DFT-r2SCAN gives beryllium-doped AlSb (F-43m) with a dopant concentration of 5.4×10²⁰ atoms/cm³ (3.12% of the aluminum replaced) (regular array of uncharged dopant atoms, r2SCAN+rVV10-optimized cell of the undoped host, spin-orbit effects omitted) (remark: not checked against measurements) a shift of the valence band edge on doping (aligned at the host's cores) of 0.071 eV, a spectral weight kept by the valence band edge of 99 %, a share of the valence band edge on Be of 0.6 %, a shift of the conduction band edge on doping (aligned at the host's cores) of 0.053 eV, a spectral weight kept by the conduction band edge of 100 % and a share of the conduction band edge on Be of 0.6 %.
RPBE on rescaled r2SCAN geometries predicts that a freestanding 1.13 nm (10-10) film of VSi2 in P6_222 (17 atomic planes thick, silicon outermost on each side, initially 0.64 Å from the silicon plane beneath) (remark: functionals differ widely on its moments) has a largest atomic magnetic moment of 0.20 μB, a lowest atomic magnetic moment (negative if opposed to the largest) of -0.01 μB and a net sum of the atomic magnetic moments (per 26-atom cell) of 1.16 μB.